{"formula": "Ge2SbAuTe5", "sg": "P3m1", "case": "Al substituting for Ge (AlGe) (site 1 of 2), substituted fraction x = 1/8", "xc": "optB88-vdW", "remark": "doubtful: it includes the strain energy of another functional's geometry", "energy of substitution [eV]": -0.7}
{"formula": "NbTiHfN3", "sg": "C2", "case": "As substituting for N (AsN) (site 2 of 3), substituted fraction x = 1/15", "xc": "PET-MAD-S 1.6 (machine-learned potential)", "energy of substitution [eV]": 4.5}